DFT results

monoclinic ZrO$_{2}$ (P2$_{1}$/c), Cl-for-O substitution, charge +2, spin 1/2, on the O site with 3 Zr at a mean 2.09 Å, about C1 symmetry, nucleus: O with 3 Zr at 2.15 to 2.33 Å and 1 Cl at 2.40 Å, with the most spin by DD-PBE0 on HSE06 geometries (remark: this charge is never the stable one) => isotropic ¹⁷O hyperfine constant A$_{iso}$ -42.3 MHz, A$_{dip}$(¹⁷O) (A∥ = A$_{iso}$ + 2A_dip) -111 MHz, C$_{Q}$(¹⁷O) -12.0 MHz, ∫(ρ↑ − ρ↓) dV over the atom's Voronoi cell 0.709 electrons
cubic GaP (F$\bar{4}$3m), B_Ga at the ISF on the (111) plane, charge 0 by HSE06 on r²SCAN geometries (VASP) (remark: not checked against measurements) => segregation energy at the site closest to the fault plane (negative = bound) 0.044 eV, segregation energy at the lowest-energy site near the fault (negative = bound) -0.008 eV
amorphous HfO2 with 6.7 OH per nm², reaction C4H12NSi* + H2O → C4H13NOSi + H* at a full inhibitor layer of bis(dimethylamino)dimethylsilane (bound by SiMe2(NMe2)2 + H* → SiC4H12N* + C2H7N; 1.7 per nm²), 1.19 nm² cell, gas at 10 Pa by transition-state theory on r²SCAN+rVV10 (remark: this method missed its lab check on layers' densities and losses; one patch of a glass that a learned potential made; the saddle covers only part of the step; with estimated vibrations) => log10 of the site-normalized net reaction rate in s⁻¹ at 150 °C, with competing channels neglected -9.7, log10 of the site-normalized net reaction rate in s⁻¹ at 250 °C, with competing channels neglected -7.7, log10 of the site-normalized net reaction rate in s⁻¹ at 350 °C, with competing channels neglected -6.3, log10 of the site-normalized net reaction rate in s⁻¹ at 450 °C, with competing channels neglected -5.3
product complex for the gas-phase ligand-exchange reaction MoO$_{2}$Br$_{2}$ + AlI$_{3}$ → MoO$_{2}$BrI + AlBrI$_{2}$, singlet by ωB97X-D3(BJ) => r_Al–Br (bond formed during the reaction) 2.33 angstrom, MBO of the Al–Br bond that forms in the reaction 0.81
hexagonal Ni$_{2}$Ge (P6$_{3}$/mmc), r2SCAN structure by HSE06 + Boltzmann transport with a constant mean free path (remark: the same calculation in r2SCAN missed its lab check; the lattice has imaginary phonons at 295 K in one or more functionals) => apparent Hall density at T = 295 K based on the magnitude of the average R$_{H}$ 7.46 ×10²² cm⁻³, Hall mobility per nm of mean free path at 295 K 0.993 cm² V⁻¹ s⁻¹
amorphous In-Ga-Zn oxide (In:Ga:Zn = 1:1:2), O atom (bonded to 1 Ga and 2 Zn; 3.81 Å from the defect) at an O vacancy holding two H (charge 0; as two H on metals; the missing O was bonded to 2 In and 2 Zn; nearest metals Zn at 2.1 Å, Zn at 2.2 Å, In at 2.2 Å, In at 2.5 Å and Zn at 3.5 Å) by HSE06 on r²SCAN geometries (remark: such values missed their lab check; a learned potential made the glass) => oxygen-17 quadrupolar coupling C_Q 4.59 MHz
reaction (EtCp)* → cyclo[C(CHCH3)CHCHCHCH]* + H* on Ni/Si-terminated NiSi(111) by RPBE//rev-vdW-DF2 (remark: the barrier may be too low, as DFT didn't follow the whole path) => forward activation barrier from the adsorbed reactant 1.44 eV
gas-phase formation of Pt(CH3O)Cl(CO)2 and HCl from PtCl2(CO)2 and CH3OH by protonolysis by ωB97X-D3(BJ) => first reactant's reacting Pt–Cl bond length 2.28 angstrom, Mayer bond order in reactant 1 of the Pt–Cl bond involved in the reaction 0.81, Hirshfeld charge q_Pt in reactant 1 0.33 e, d(H–O) of the reacting bond in the second reactant 0.96 angstrom, Mayer bond index for the H-O bond that reacts in the second reactant 0.98
near-interfacial V_O defect with one H atom added, a-SiO$_{2}$ on a-InGaZnO$_{4}$, 5.6 Å into the amorphous SiO2 from interface 1 by HSE06 (remark: one site in one model; the passivant doesn't stay bonded at the defect; its depth differs with its charge) => net spin moment of the cell at charge +3 0.00 μ_B, shortest bond distance from the H atom, to a neighbouring O, charge state +3 0.990 angstrom, net atomic charge on the H atom from IAO population analysis, charge state +3 0.41 e
the gas-phase dissociative ionization e⁻ + Hmmp → CH3OCH2C(CH3)2 + OH⁺ + 2 e⁻, parent molecule: 1-methoxy-2-methyl-2-propanol by PBE0-D3(BJ)//ωB97X-D3(BJ) => thermodynamic threshold (T = 0 K) 16.87 eV
one zirconium atom incorporated on the aluminum sublattice of IrAl at 2.2 Å below the Al/Ir-terminated (110) face by BEEF-vdW on rescaled rev-vdW-DF2 geometries (remark: the same calculation in rev-vdW-DF2 missed its lab check on pure metals) => ΔE$_{sub}$ (Zr from Zr(s), Al to Al(s)) 0.34 eV, segregation energy relative to the equivalent site 4.4 Å below the surface (negative if this site is favored) -0.36 eV
bare molybdenum(110), reaction MoCl5 → MoCl4* + Cl* at a full inhibitor layer of pivalic acid (bound by tBuCOOH → C5H9O* + O* + ½ H2; 2.6 per nm²), 1.54 nm² cell, gas at 10 Pa by transition-state theory on r²SCAN+rVV10 (remark: not checked against measurements; from a constrained structure, not a true saddle; other bonds change too; the adsorbed precursor is ionized, so this holds only at about one per cell; the inhibitors move aside, over an unknown barrier; the product can fall back, so it assumes a further step that takes 1 s; the top may be a constrained point on the way into the layer; with estimated vibrations) => log10 of the site-normalized net reaction rate in s⁻¹ at 250 °C, with competing channels neglected 4.1, log10 of the site-normalized net reaction rate in s⁻¹ at 400 °C, with competing channels neglected 2.7, log10 of the site-normalized net reaction rate in s⁻¹ at 550 °C, with competing channels neglected -0.4
anatase TiO2 with 1 Zn for Ti and 1 W for Ti in 8 formula units, lowest arrangement found, stress-free, space group P-42m, the ideal anatase cell's axes a ≤ b by PBEsol on r²SCAN+rVV10 geometries (remark: this method missed its lab check) => high-frequency dielectric constant along a 6.52, b-axis optical permittivity 6.52, high-frequency dielectric constant along c 5.92
a free-standing (111) film of 5 cation layers cut from non-polar orthorhombic (Pbcn) Hf0.5Zr0.5O2, indexed on a 4.9 × 5.7 × 5.2 Å cell, Hf and Zr in alternate planes, at +3% biaxial strain, bare by LDA on r²SCAN+rVV10 geometries (remark: not checked against measurements; it may have no barrier to the lower form; only metastable) => γ$_{surf}$ (mean of both faces, relative to the equally strained crystal) 1.48 J m-2, energy above the unstrained bulk P21/c phase 759.0 meV per cation, vacuum level offset ΔE$_{vac}$ (positive polar face minus negative polar face) -0.08 eV
Pca2_1 Hf$_{0.5}$Zr$_{0.5}$O$_{2}$:Si with 3.12% Si on the cation sublattice and 1.56% uncompensated O vacancies on the O sublattice, stress-free, one quasi-random Zr16Hf15SiO63 cell, uniform polarization reversal with the polar and spacer layers swapping roles by r2SCAN (remark: the same calculation in r2SCAN+rVV10 missed its lab check; real films switch at far lower fields) => theoretical intrinsic coercivity from the steepest slope of the polarization-reversal path, forward 12.4 MV/cm, E$_{c}$,int from the path's maximum slope, backward direction 23.1 MV/cm
cubic GaSb (F$\bar{4}$3m), ISF lying in the (111) plane, under 3% tensile strain along the plane's normal, counting the work against that constant stress by HSE06 on r²SCAN geometries (remark: not checked against measurements) => planar fault energy 35.9 mJ/m²
reduced-density amorphous InGaZnO$_{4}$ (ρ = 4.75 g cm⁻³), O atom (bonded to 1 In, 1 Ga and 2 Zn; 2.71 Å from the defect) at an O vacancy holding one H (charge -1; as H on metal; the missing O was bonded to 2 In, 1 Ga and 1 Zn; nearest metals Ga at 1.7 Å, Zn at 2.6 Å, In at 2.6 Å, In at 3.0 Å and Zn at 3.4 Å) by LAK on r²SCAN geometries (remark: such values missed their lab check; a learned potential made the glass; it may ionize in a larger cell; metals trap two of the electrons, and in HSE06 such forms are almost never as stable as charge +1; includes a lasting rearrangement of the glass) => oxygen-17 quadrupolar coupling C_Q 2.00 MHz
CH$_{3}$C(CH$_{2}$)CH$_{3}$ on the Al-terminated (110) surface of Al$_{3}$Ti by rev-vdW-DF2 (remark: this method missed its lab check on binding energies) => harmonic free energy of adsorption at 10 Pa and 200 °C 0.64 eV, harmonic free energy of adsorption at 10 Pa and 300 °C 0.87 eV, harmonic free energy of adsorption at 10 Pa and 400 °C 1.09 eV
cubic NiAl (Pm$\bar{3}$m), in tension along [111], other stresses relaxed by r2SCAN (remark: past the first instability in r2SCAN) => energy relative to the unstrained structure at 30% tensile strain 418.2 meV per atom
1.56 at.% Pb-substituted Si (Fd-3m, impurity density 7.7×10²⁰ cm⁻³), periodic array of neutral dopants, at the undoped r2SCAN lattice, no spin-orbit coupling by LAK on r²SCAN geometries (remark: not checked against measurements) => number of delocalized host-band carriers per dopant atom 0.00
β-phase Si$_{3}$N$_{4}$(0001) covered by 6.0 OH and 6.0 NH per nm², reaction O-[C4H12NSi]* + MoO2Cl2 → O-MoOCl2(O[C4H12NSi])* at a full inhibitor layer of bis(dimethylamino)dimethylsilane (bound by SiMe2(NMe2)2 + H* → SiC4H12N* + C2H7N; 2.0 per nm²), 1.50 nm² cell by HSE06-D3(BJ)//r²SCAN+rVV10 (remark: not checked against measurements; from a constrained structure, not a true saddle; the slab has a lower form) => transition-state energy relative to the separated reactants 1.94 eV, activation barrier from the adsorbed state 2.61 eV
tetragonal NbP (I4$_{1}$md), freestanding 0.67-nm-thick (100)-oriented thin film, 4 atomic layers, 300 K, current along [010] by PBEsol + non-self-consistent spin-orbit coupling on rescaled r²SCAN geometries (remark: not checked against measurements) => Sharvin conductance per width G$_{Sh}$/W at a Fermi-level offset of -0.2 eV 4.25 G₀/nm, Sharvin conductance per width G$_{Sh}$/W at a Fermi-level offset of -0.1 eV 3.63 G₀/nm, Sharvin conductance per width G$_{Sh}$/W at a Fermi-level offset of +0.1 eV 4.54 G₀/nm, Sharvin conductance per width G$_{Sh}$/W at a Fermi-level offset of +0.2 eV 3.45 G₀/nm
an As dangling bond (backed by one Al, one Ga and one In) with S in place of the As near the interface of Al2O3 on As-terminated In0.5Ga0.5As(001), 0.8 Å into the In0.5Ga0.5As from interface 2, the lower As-terminated (001) face of In0.5Ga0.5As against Al2O3 by HSE06 (remark: one site in one model; the defect moves or rebonds away from this site; not checked against measurements) => passivation reaction energy (negative if exothermic) exchanging atoms with orthorhombic S8 and grey As (Fermi level at mid-gap of In0.5Ga0.5As) -0.95 eV
isolated neutral F–Sr diatomic system, lowest electronic state found, relative to the separate atoms by scalar-relativistic ωB97M-V (remark: not checked against measurements) => potential energy of interaction with the atoms 0.45 Å apart 962.9 eV, potential energy of interaction with the atoms 0.5 Å apart 720.0 eV, potential energy of interaction with the atoms 0.6 Å apart 419.6 eV, potential energy of interaction with the atoms 0.7 Å apart 244.4 eV, potential energy of interaction with the atoms 0.8 Å apart 141.9 eV, potential energy of interaction with the atoms 0.9 Å apart 83.46 eV